Calculated properties

[HISS] 3C-SiC (space group F-43m), Be on Si's site, net spin 2 μB at charge 0 and 1 μB at charge -1 (remark: the spin is unsure; the carrier changes its orbital on the way; such barriers missed their lab check, and real ones can be far lower): Marcus electron-capture barrier, q = 0 = 0.80 eV, nonradiative hole capture barrier in the Marcus approximation, charge state -1 before capture = 0.00 eV
[HISS] gallium arsenide (GaAs), Te(As)-V(Ga), total magnetization (μB): 2 for q = 0, 1 for q = -1 (remark: such barriers missed their lab check, and real ones can be far lower): Marcus electron-capture barrier, q = 0 = 1.33 eV, nonradiative hole capture barrier in the Marcus approximation, charge state -1 before capture = 0.04 eV